Calculated properties

At the PET-MAD-S 1.6 (machine-learned potential) level, Cu<sub>2</sub>In<sub>2</sub>STe<sub>3</sub> in C2 shows a compression modulus of 52 GPa. At the revPBE level, a 2D sheet of BN in Fmm2 (5-layer-thick film) shows an E<sub>vac</sub> − E<sub>CBM</sub> of 1.37 eV. As measured, BN (cubic, F-43m) has an electron affinity of -0.3 eV. At the rev-vdW-DF2 level, Ge<sub>2</sub>Bi<sub>3</sub>SbTe<sub>8</sub> in Pm shows an E<sub>form</sub> of -0.17 eV/atom. According to PET-OMAD-S (machine-learned potential), SnGe<sub>2</sub>SeTe<sub>2</sub>(11-20) in P3m1 (4.2 Å thick film) has a γ<sub>surf</sub> of 0.26 J/m2.